Simulation summary

Task: estimate the ωB97M-V/C-PCM//B3LYP-D4 with no outer waters and a literature proton hydration energy result for the one-electron reductive loss of 3 H₂O from aqueous [Cu(C₈H₄O₄)(H₂O)₅] giving [Cu(C₈H₄O₄)(H₂O)₂]⁻ (ligand, in any protonation state: phthalate) (remark: the same calculation in ωB97M-V/SMD missed its lab check).
Answer: standard-state reduction potential referenced to SHE 0.24 V

Q: What does r2SCAN-D4/SMD//B3LYP-D4 with no outer waters and a literature proton hydration energy give for the monoanion/dianion couple of [WOF₅] in water (remark: the same calculation in ωB97M-V/SMD missed its lab check; the method's mean absolute error on like measurements is 0.26 V)?
A: The standard-state reduction potential referenced to SHE is -0.80 V.

Q: What does LC-ωPBE-D3(BJ)/SMD//B3LYP-D4 with no outer waters and a literature proton hydration energy give for the aqueous half-reaction [Cu(C₃H₆NO₂)(H₂O)₄]⁺ + e⁻ → [Cu(C₃H₆NO₂)(H₂O)] + 3 H₂O (ligand, in any protonation state: β-alaninate) (remark: the same calculation in ωB97M-V/SMD missed its lab check; the method's mean absolute error on like measurements is 0.44 V)?
A: The standard-state reduction potential referenced to SHE is 0.35 V.

Task: estimate the ωB97M-V/SMD//B3LYP-D4 with no outer waters and a literature proton hydration energy result for the reduction [WOCl₂(OH)₂(H₂O)]⁻ + e⁻ → [WCl₂(OH)₄]²⁻ in water (remark: this method missed its lab check; the method's mean absolute error on like measurements is 0.49 V).
Answer: standard-state reduction potential referenced to SHE -1.10 V

Q: What does r2SCAN-D4/SMD//B3LYP-D4 with 12 explicit outer waters give for the aqueous half-reaction [TiF4(H2O)2] + e⁻ ⇌ [TiF4(H2O)2]⁻ (remark: the method's mean absolute error on like measurements is 0.30 V)?
A: The standard-state reduction potential referenced to SHE is -0.62 V.

Task: estimate the ωB97M-V/SMD//B3LYP-D4 with 12 explicit outer waters result for the aqueous half-reaction [Cu(NH3)2(H2O)4]³⁺ + e⁻ ⇌ [Cu(NH3)2(H2O)4]²⁺ (remark: the method's mean absolute error on like measurements is 0.19 V).
Answer: standard-state reduction potential referenced to SHE 2.58 V

Q: What does r2SCAN-D4/SMD//B3LYP-D4 with 12 explicit outer waters give for the aqueous half-reaction [Cu(C₅HF₆O₂)(H₂O)₄]⁺ + e⁻ → [Cu(C₅HF₆O₂)(H₂O)₂] + 2 H₂O (ligand, in any protonation state: hexafluoroacetylacetonate) (remark: the method's mean absolute error on like measurements is 0.30 V)?
A: The standard-state reduction potential referenced to SHE is -0.04 V.